Computed values

At the DFT-r2SCAN level, ZnAl₂ZrN₄ [P6₃mc] shows a density of 4.87 g/cm³, an energy above competing phases of 25 meV/atom and a cohesive energy of 5.54 eV/atom.

According to DFT-PBE, ThIrSi [I4₁md] has a calculated band gap of 0.00 eV. In the lab, ThIrSi (I41md) shows a band gap of 0 eV (tetragonal, a metal, no gap).

According to DFT-r2SCAN, orthorhombic calcium silicon nitride has a formation energy of -1.43 eV/atom.

At the r2SCAN+rVV10 level, BeGa₂Se₄ [I4̄] shows a calculated band gap of 2.37 eV.